Task: estimate the DFT-r2SCAN result for Sc₄SiTe₃ (space group R3̄m, no. 166).
Answer: electrical resistivity due to phonon scattering at 300 K in the direction of highest conductivity, calculated with r²SCAN 46.15 μΩ-cm, resistivity anisotropy ρ_max/ρ_min (r2SCAN) 1.51, r2SCAN electron-phonon resistivity at 77 K in the Ziman approximation 9.44 μΩ-cm, phonon-limited (1/ρ)(dρ/dT) at T = 300 K from r2SCAN 0.354 % per K, electron mean free time in the Drude model at 300 K 9.0 fs and unscreened plasma frequency ωp from the r²SCAN functional 3.23 eV

Q: What does DFT-r2SCAN give for zeta-C₃Ta₄?
A: The electrical resistivity due to phonon scattering at 300 K in the direction of highest conductivity, calculated with r²SCAN is 19.30 μΩ-cm.

Q: What does DFT-r2SCAN give for AlHf₄N₃ (space group P6₃/mmc, no. 194)?
A: The electrical resistivity due to phonon scattering at 300 K in the direction of highest conductivity, calculated with r²SCAN is 43.20 μΩ-cm.

Q: What does DFT-r2SCAN give for La₃Mg₇Tl₄ (space group Immm, no. 71)?
A: The electrical resistivity due to phonon scattering at 300 K in the direction of highest conductivity, calculated with r²SCAN is 44.52 μΩ-cm, the resistivity anisotropy ρ_max/ρ_min (r2SCAN) is 2.93, the r2SCAN electron-phonon resistivity at 77 K in the Ziman approximation is 12.82 μΩ-cm, the temperature coefficient of the phonon-limited resistivity at 300 K is 0.345 % per K, the Drude mean free time of electrons at 300 K from the r2SCAN functional is 10.3 fs and the unscreened plasma frequency ωp from the r²SCAN functional is 2.81 eV.